Compound; Space group; Case; Method; Result
(0 1 0)-oriented nickel monosilicide surface; Pmmn, orthorhombic; 9.8 Å slab; r²SCAN+rVV10; density of states N(E) averaged over approximately EF ± 0.2 eV 0.340 states/eV per atom
TiZrHf2Se8; C2/m, monoclinic; 2D sheet, 2-layer slab; r²SCAN+D3(BJ); electron affinity 5.32 eV